First-principles data

ScYAl2N4 (P2/m)
functional: WC
reciprocal of the direction-averaged inverse hole effective mass: 0.453 m_0

InGa6Sb7 (I-4m2)
functional: r2SCAN meta-GGA
remark: doubtful: the gap is so narrow that the bands may be inverted
reciprocal of the direction-averaged inverse hole effective mass: 0.046 m_0

MgCd3SeTe3 (P3m1)
functional: PBEsol+D3(BJ)
reciprocal of the direction-averaged inverse hole effective mass: 0.234 m_0
GH: 12.25 GPa
polycrystalline Young's modulus (Hill): 33.80 GPa
C11: 64.29 GPa
C12: 40.59 GPa

Zn6TeS4Se (Cm)
functional: r2SCAN meta-GGA
reciprocal of the direction-averaged inverse hole effective mass: 0.435 m_0